Calculated properties

We ran DFT (r2SCAN) on Co3 K2 S4 (space group Fmmm, No. 69) and found that its B/G ratio is 2.01, its longitudinal sound velocity is 3.93 km s⁻¹, its sound velocity vT (shear mode) is 2.15 km s⁻¹, its mean sound speed is 2.39 km s⁻¹, its Debye temperature θD is 260 K and its κL,min is 0.61 W m⁻¹ K⁻¹.
We ran DFT (r2SCAN) on Ni1 Rh2 Sc4 (space group R-3m, No. 166) (remark: metallic, and in good metals electrons carry most of the heat) and found that its B/G ratio is 2.61, its longitudinal sound velocity is 5.38 km s⁻¹, its sound velocity vT (shear mode) is 2.71 km s⁻¹, its mean sound speed is 3.04 km s⁻¹, its Debye temperature θD is 343 K and its κL,min is 0.87 W m⁻¹ K⁻¹.
When B1 Ir1 Mg1 Pd2 (space group P4/mmm, No. 123) is calculated with DFT (r2SCAN) (remark: metallic, and in good metals electrons carry most of the heat), the B/G ratio is 2.60, the longitudinal sound velocity is 5.12 km s⁻¹, the sound velocity vT (shear mode) is 2.58 km s⁻¹, the mean sound speed is 2.89 km s⁻¹, the Debye temperature θD is 357 K and the κL,min is 0.98 W m⁻¹ K⁻¹.
When AgNiRuF6 (space group P-31c) is calculated with r2SCAN+U, the B/G ratio is 3.56, the longitudinal sound velocity is 3.99 km s⁻¹, the sound velocity vT (shear mode) is 1.80 km s⁻¹, the mean sound speed is 2.03 km s⁻¹, the Debye temperature θD is 251 K and the κL,min is 0.72 W m⁻¹ K⁻¹.
We ran DFT (r2SCAN) on Cr1 Mn1 Ni6 (space group P4/mmm, No. 123) (remark: metallic, and in good metals electrons carry most of the heat) and found that its B/G ratio is 1.86, its longitudinal sound velocity is 6.23 km s⁻¹, its sound velocity vT (shear mode) is 3.48 km s⁻¹, its mean sound speed is 3.88 km s⁻¹, its Debye temperature θD is 518 K and its κL,min is 1.5 W m⁻¹ K⁻¹.
We ran DFT (r2SCAN) on As2 Ba1 Ir1 Rh1 (space group I-4m2, No. 119) (remark: metallic, and in good metals electrons carry most of the heat) and found that its B/G ratio is 1.96, its longitudinal sound velocity is 4.11 km s⁻¹, its sound velocity vT (shear mode) is 2.27 km s⁻¹, its mean sound speed is 2.53 km s⁻¹, its Debye temperature θD is 271 K and its κL,min is 0.62 W m⁻¹ K⁻¹.
We ran DFT (r2SCAN) on Au2 Ir1 Y3 Zn3 (space group P-62m, No. 189) (remark: metallic, and in good metals electrons carry most of the heat) and found that its B/G ratio is 3.48, its longitudinal sound velocity is 3.74 km s⁻¹, its sound velocity vT (shear mode) is 1.71 km s⁻¹, its mean sound speed is 1.92 km s⁻¹, its Debye temperature θD is 210 K and its κL,min is 0.54 W m⁻¹ K⁻¹.
When Ge4 Ho1 Rh6 (space group P-6m2, No. 187) is calculated with DFT (r2SCAN) (remark: metallic, and in good metals electrons carry most of the heat), the B/G ratio is 2.42, the longitudinal sound velocity is 5.40 km s⁻¹, the sound velocity vT (shear mode) is 2.79 km s⁻¹, the mean sound speed is 3.12 km s⁻¹, the Debye temperature θD is 374 K and the κL,min is 0.99 W m⁻¹ K⁻¹.
We ran DFT (r2SCAN) on Ba1 Co2 In3 (space group Cmcm, No. 63) (remark: metallic, and in good metals electrons carry most of the heat) and found that its B/G ratio is 1.78, its longitudinal sound velocity is 3.82 km s⁻¹, its sound velocity vT (shear mode) is 2.16 km s⁻¹, its mean sound speed is 2.41 km s⁻¹, its Debye temperature θD is 253 K and its κL,min is 0.56 W m⁻¹ K⁻¹.
We ran DFT (r2SCAN) on O3 Pb1 Zr1 (space group Pnma, No. 62) and found that its B/G ratio is 2.32, its longitudinal sound velocity is 5.63 km s⁻¹, its sound velocity vT (shear mode) is 2.95 km s⁻¹, its mean sound speed is 3.30 km s⁻¹, its Debye temperature θD is 406 K and its κL,min is 1.1 W m⁻¹ K⁻¹.
We ran DFT (r2SCAN) on Sc3Pd2AuIn3 (space group P-62m) (remark: metallic, and in good metals electrons carry most of the heat) and found that its B/G ratio is 2.40, its longitudinal sound velocity is 4.43 km s⁻¹, its sound velocity vT (shear mode) is 2.29 km s⁻¹, its mean sound speed is 2.57 km s⁻¹, its Debye temperature θD is 283 K and its κL,min is 0.69 W m⁻¹ K⁻¹.
When Al1 In1 O3 (space group R-3, No. 148) is calculated with DFT (r2SCAN), the B/G ratio is 2.15, the longitudinal sound velocity is 7.53 km s⁻¹, the sound velocity vT (shear mode) is 4.03 km s⁻¹, the mean sound speed is 4.50 km s⁻¹, the Debye temperature θD is 612 K and the κL,min is 1.8 W m⁻¹ K⁻¹.
We ran DFT (r2SCAN) on Hf1 N1 Zn1 Zr1 (space group Cmcm, No. 63) (remark: metallic, and in good metals electrons carry most of the heat) and found that its B/G ratio is 1.59, its longitudinal sound velocity is 5.48 km s⁻¹, its sound velocity vT (shear mode) is 3.21 km s⁻¹, its mean sound speed is 3.56 km s⁻¹, its Debye temperature θD is 427 K and its κL,min is 1.1 W m⁻¹ K⁻¹.
We ran DFT (r2SCAN) on Al1 Ge1 Pt2 Sr1 (space group P4/nmm, No. 129) (remark: metallic, and in good metals electrons carry most of the heat) and found that its B/G ratio is 4.07, its longitudinal sound velocity is 3.78 km s⁻¹, its sound velocity vT (shear mode) is 1.63 km s⁻¹, its mean sound speed is 1.84 km s⁻¹, its Debye temperature θD is 203 K and its κL,min is 0.54 W m⁻¹ K⁻¹.
We ran r2SCAN+rVV10 on As5 F1 La6 (space group C2/m, No. 12) (remark: metallic, and in good metals electrons carry most of the heat) and found that its B/G ratio is 1.72, its longitudinal sound velocity is 4.39 km s⁻¹, its sound velocity vT (shear mode) is 2.51 km s⁻¹, its mean sound speed is 2.79 km s⁻¹, its Debye temperature θD is 274 K and its κL,min is 0.57 W m⁻¹ K⁻¹.
When Bi2 Sn1 Ti6 (space group P-62m, No. 189) is calculated with DFT (r2SCAN) (remark: metallic, and in good metals electrons carry most of the heat), the B/G ratio is 3.42, the longitudinal sound velocity is 4.44 km s⁻¹, the sound velocity vT (shear mode) is 2.04 km s⁻¹, the mean sound speed is 2.29 km s⁻¹, the Debye temperature θD is 252 K and the κL,min is 0.65 W m⁻¹ K⁻¹.
We ran r2SCAN+rVV10 on BiIn2S4 (space group Imma) (remark: metallic, and in good metals electrons carry most of the heat) and found that its B/G ratio is 6.25, its longitudinal sound velocity is 3.75 km s⁻¹, its sound velocity vT (shear mode) is 1.36 km s⁻¹, its mean sound speed is 1.55 km s⁻¹, its Debye temperature θD is 156 K and its κL,min is 0.41 W m⁻¹ K⁻¹.
When Pt1 Rb2 S1 Se1 (space group Imm2, No. 44) is calculated with r2SCAN+rVV10, the B/G ratio is 1.98, the longitudinal sound velocity is 3.30 km s⁻¹, the sound velocity vT (shear mode) is 1.81 km s⁻¹, the mean sound speed is 2.02 km s⁻¹, the Debye temperature θD is 200 K and the κL,min is 0.43 W m⁻¹ K⁻¹.
We ran DFT (r2SCAN) on In2 S4 Zn1 (space group I-42m, No. 121) and found that its B/G ratio is 1.86, its longitudinal sound velocity is 4.05 km s⁻¹, its sound velocity vT (shear mode) is 2.27 km s⁻¹, its mean sound speed is 2.53 km s⁻¹, its Debye temperature θD is 259 K and its κL,min is 0.57 W m⁻¹ K⁻¹.
When Fe2 Sb1 Se3 (space group Pm, No. 6) is calculated with DFT (r2SCAN) (remark: metallic, and in good metals electrons carry most of the heat), the B/G ratio is 1.41, the longitudinal sound velocity is 3.94 km s⁻¹, the sound velocity vT (shear mode) is 2.38 km s⁻¹, the mean sound speed is 2.63 km s⁻¹, the Debye temperature θD is 287 K and the κL,min is 0.65 W m⁻¹ K⁻¹.
When Ca1 Mn1 O2 (space group Pmmn, No. 59) is calculated with r2SCAN+U, the B/G ratio is 1.95, the longitudinal sound velocity is 7.29 km s⁻¹, the sound velocity vT (shear mode) is 4.02 km s⁻¹, the mean sound speed is 4.48 km s⁻¹, the Debye temperature θD is 578 K and the κL,min is 1.6 W m⁻¹ K⁻¹.
When Sc3HfBi4 (space group Cmmm) is calculated with r2SCAN+rVV10 (remark: metallic, and in good metals electrons carry most of the heat), the B/G ratio is 1.77, the longitudinal sound velocity is 3.75 km s⁻¹, the sound velocity vT (shear mode) is 2.12 km s⁻¹, the mean sound speed is 2.36 km s⁻¹, the Debye temperature θD is 236 K and the κL,min is 0.50 W m⁻¹ K⁻¹.
We ran r2SCAN+rVV10 on Ag2 Cd1 S2 Se2 Sn1 (space group C2, No. 5) and found that its B/G ratio is 4.41, its longitudinal sound velocity is 3.64 km s⁻¹, its sound velocity vT (shear mode) is 1.52 km s⁻¹, its mean sound speed is 1.72 km s⁻¹, its Debye temperature θD is 173 K and its κL,min is 0.43 W m⁻¹ K⁻¹.
We ran r2SCAN+rVV10 on C8H13NO5S (space group Cmc2_1, No. 36) and found that its B/G ratio is 2.51, its longitudinal sound velocity is 3.65 km s⁻¹, its sound velocity vT (shear mode) is 1.86 km s⁻¹, its mean sound speed is 2.09 km s⁻¹, its Debye temperature θD is 300 K and its κL,min is 0.96 W m⁻¹ K⁻¹.
When Nd3Au3Sb4 (space group I-43d) is calculated with r2SCAN+rVV10, the B/G ratio is 1.93, the longitudinal sound velocity is 3.84 km s⁻¹, the sound velocity vT (shear mode) is 2.13 km s⁻¹, the mean sound speed is 2.37 km s⁻¹, the Debye temperature θD is 241 K and the κL,min is 0.52 W m⁻¹ K⁻¹.
When Ba1 In2 La2 Se7 (space group Pbam, No. 55) is calculated with r2SCAN+rVV10, the B/G ratio is 1.88, the longitudinal sound velocity is 3.87 km s⁻¹, the sound velocity vT (shear mode) is 2.16 km s⁻¹, the mean sound speed is 2.40 km s⁻¹, the Debye temperature θD is 237 K and the κL,min is 0.50 W m⁻¹ K⁻¹.
We ran DFT (r2SCAN) on O12 Se2 Tl1 V3 (space group P6_3, No. 173) and found that its B/G ratio is 1.63, its longitudinal sound velocity is 3.67 km s⁻¹, its sound velocity vT (shear mode) is 2.13 km s⁻¹, its mean sound speed is 2.37 km s⁻¹, its Debye temperature θD is 292 K and its κL,min is 0.76 W m⁻¹ K⁻¹.
We ran DFT (r2SCAN) on Ti8FeNi3 (space group P4/mmm) (remark: metallic, and in good metals electrons carry most of the heat) and found that its B/G ratio is 2.28, its longitudinal sound velocity is 6.42 km s⁻¹, its sound velocity vT (shear mode) is 3.38 km s⁻¹, its mean sound speed is 3.78 km s⁻¹, its Debye temperature θD is 463 K and its κL,min is 1.2 W m⁻¹ K⁻¹.
We ran r2SCAN+U on Cr1 F4 Ga1 (space group C2/c, No. 15) and found that its B/G ratio is 1.40, its longitudinal sound velocity is 4.34 km s⁻¹, its sound velocity vT (shear mode) is 2.63 km s⁻¹, its mean sound speed is 2.91 km s⁻¹, its Debye temperature θD is 364 K and its κL,min is 0.95 W m⁻¹ K⁻¹.
We ran r2SCAN+rVV10 on Sn3IrS8 (space group C2/m) (remark: metallic, and in good metals electrons carry most of the heat) and found that its B/G ratio is 1.77, its longitudinal sound velocity is 4.04 km s⁻¹, its sound velocity vT (shear mode) is 2.29 km s⁻¹, its mean sound speed is 2.55 km s⁻¹, its Debye temperature θD is 275 K and its κL,min is 0.63 W m⁻¹ K⁻¹.
We ran r2SCAN+rVV10 on La1 Te6 Y1 (space group Amm2, No. 38) (remark: metallic, and in good metals electrons carry most of the heat) and found that its B/G ratio is 1.80, its longitudinal sound velocity is 3.42 km s⁻¹, its sound velocity vT (shear mode) is 1.93 km s⁻¹, its mean sound speed is 2.15 km s⁻¹, its Debye temperature θD is 203 K and its κL,min is 0.41 W m⁻¹ K⁻¹.
When Ga2 Sn1 Ti3 (space group Cmmm, No. 65) is calculated with DFT (r2SCAN) (remark: metallic, and in good metals electrons carry most of the heat), the B/G ratio is 1.63, the longitudinal sound velocity is 5.52 km s⁻¹, the sound velocity vT (shear mode) is 3.21 km s⁻¹, the mean sound speed is 3.56 km s⁻¹, the Debye temperature θD is 414 K and the κL,min is 1.0 W m⁻¹ K⁻¹.